DFT results

Calculations on AlRh2NiC in P4/mmm with DFT (r2SCAN) yield a calculated band gap of 0.0 eV. With TASK, we obtain for ZnBeSe2 in I-42d (+3% shear strain between [110] and [001]) a calculated band gap of 4.0 eV. Calculations on Rh₄Pt₃Ir in R3̄m, #166 with HSE03 yield a calculated band gap of 0.0 eV. Calculations on Al₄S₄TeSe in Imm2, #44 with evGW0@r2SCAN yield a calculated band gap of 4.4 eV. With CAM-B3LYP, we obtain for ordered Ge₀.₆Si₀.₄ in R3̄m, #166 (+1.5% biaxial strain in the (0001) plane) a calculated band gap of 3.4 eV. In the lab, Ge0.6Si0.4 (alloy, amorphous) shows an optical gap of 1.41 eV (film, hydrogenated alloy). With hybrid DFT (HSE06), we obtain for Al3B2N5 in R3m a calculated band gap of 4.3 eV. Calculations on CuCdOS in P4/nmm, #129 (+1.5% biaxial strain in the (100) plane) with hybrid DFT (HSE06) yield a calculated band gap of 0.0 eV. With hybrid DFT (HSE06), we obtain for CoPtGeSi in Pmn2₁, #31 a calculated band gap of 0.0 eV.